| formula | case | method | remark | result |
|---|---|---|---|---|
| elementary step COOH* + * → CO2* + H* on Pt(111) | - | r²SCAN+rVV10//rev-vdW-DF2 | not checked against measurements | ΔE_rxn (species adsorbed separately) 0.09 eV |
| gallium(III) nitride | Na_Ga, charge +1, spin 3/2, about C3v symmetry, nucleus: N with 3 Ga at 1.90 to 1.91 Å and 1 Na at 2.22 Å, 3.55 Å from the atom with the most spin | HSE06 | - | p-orbital spin population in the atom's PAW sphere 0.170 electrons |
| HCOOH + F → HCOO + HF reaction with all species adsorbed on Rh(111) | - | r²SCAN+rVV10//rev-vdW-DF2 | the same calculation in rev-vdW-DF2 missed its lab check; a lower minimum lies just before the saddle; the slab's lower magnetic state isn't used; the top lies below the separated reactants or products | energy barrier measured from the isolated adsorbed reactants -0.22 eV |
| interstitial chlorine in amorphous gallium zinc oxide (Ga:Zn = 1:5) | at a site where it rests at charge -1 as a chloride ion, with Cl bonded to Zn at 2.29 Å, Zn at 2.41 Å, Fermi level at the conduction band minimum, against ½Cl2 | HSE06 (relaxed in HSE06) | a learned potential made the glass; not checked against measurements; one site in one model | charged-state formation energy (q = -1) -1.85 eV |
| gas-phase reaction Cr(CO)5(OH2) → Cr(CO)5 + H2O | - | a collision-limit estimate on CCSD(T)//PBE0-D3(BJ) | not checked against measurements; a structure keeps a stray imaginary mode | log10 of an upper bound on the high-pressure rate constant in s⁻¹ at 200 °C 8.0; log10 of an upper bound on the high-pressure rate constant in s⁻¹ at 300 °C 9.5; log10 of an upper bound on the high-pressure rate constant in s⁻¹ at 400 °C 10.5 |
| gas-phase DEA reaction OsOF2 + e⁻ → OsOF⁻ + F | - | ωB97M-V//ωB97X-D3(BJ) | not checked against measurements | thermodynamic threshold energy at 0 K 2.10 eV |
| 0.5 ML O(3-fold hollow)/Mo(110)-(2×1) | O atom (bonded to C, and to 2 Mo of the surface; O-C 1.29 Å, O-surface Mo 2.20 to 2.21 Å) of intact adsorbed Mo(CO)6, coverage 0.89 per nm² | r²SCAN ΔSCF on r²SCAN+rVV10 geometries | its lab check passed, but had no case like this; at best metastable, as a reacted form is lower | O 1s binding energy (referenced to the Fermi level, calibrated to one measured line) 531.63 eV |
| the gas-phase reaction Hf(N(CH3)2)4 → Hf(CH3NCH2)(N(CH3)2)2 + HN(CH3)2 | - | rev-vdW-DF2//PBE0-D3(BJ) | not checked against measurements | reaction enthalpy at 298 K 244.8 kJ mol⁻¹ |
| amorphous InGaZnO4 generated with a cooling rate of 3 K/ps | Ga atom (bonded to 5 O; 3.76 Å from the defect) at an O vacancy holding two H (charge 0; as two H on metals; the missing O was bonded to 2 In and 1 Ga; nearest metals Ga at 1.9 Å, In at 2.0 Å, In at 2.5 Å, Zn at 3.1 Å and Ga at 3.4 Å) | r²SCAN | not checked against measurements; a learned potential made the glass; with the core hole its sign may differ | Ga 1s binding energy shift in the initial-state approximation, relative to the Ga mean in the pristine film 0.26 eV; initial-state chemical shift of the Ga 1s XPS binding energy from the same atom's defect-free value -0.07 eV |
| 4H-silicon carbide | V_C–As_Si pair, 4H polytype, charge +2, spin 1/2, on the hexagonal site of C and the hexagonal site of Si, about C3v symmetry, nucleus: Si with 4 C at 1.87 to 1.93 Å, 5.33 Å from the atom with the most spin, mean of 6 alike | r²SCAN on HSE06 geometries | the isotropic part lacks core polarization | isotropic hyperfine interaction with the ²⁹Si nucleus -3.91 MHz; ²⁹Si dipolar hyperfine coupling T (A∥ = a_iso + 2T) -0.26 MHz |
| CNH2 adsorbate on the Al/Ir-terminated IrAl(110) facet | - | RPBE//rev-vdW-DF2 | the same calculation in rev-vdW-DF2 missed its lab check | formation energy taking CH4(g), NH3(g) and H2(g) as reference states 1.57 eV |
| wurtzite Al0.67Sc0.33N with 8.33% Ga on the cation sublattice | (0001) film at 0% biaxial strain, one quasi-random Al28Sc16Ga4N48 cell | r²SCAN+rVV10 | - | average Bader charge per Al atom 2.49 e; average Bader charge per Sc atom 1.88 e; average Bader charge per Ga atom 1.63 e; average Bader charge per N atom -2.22 e |